First-principles data

With r2SCAN with HSE06 band edges, we obtain for the Cl_S defect in Cu3PS4 in Pmn2_1, No. 31 (4b position, fractional coordinates 0.24, 0.67, 0.62, optimal growth conditions for forming the defect) (remark: further charges may be stable) a midgap formation energy of 1.09 eV.

Calculations on a (110) slab of CdSb2 in Pna2_1, No. 33 (terminated by Cd over CdSb2) with r2SCAN+rVV10 yield an E_surf of 0.47 J/m2.

With r2SCAN with HSE06 band edges, we obtain for a vanadium-on-Mg substitution in MgB2C2 in Cmce, No. 64 (8d site (0.15, 0, 0)) a 300 K emission peak width (FWHM) for capture of a CBM electron by the +1 charge state of 0.30 eV.

Calculations on the H_i defect in HfSe3 in P2_1/m, No. 11 (at the allowed chemical potentials that minimize its formation energy) with r2SCAN+rVV10 with HSE06 band edges yield a midgap formation energy of 1.70 eV.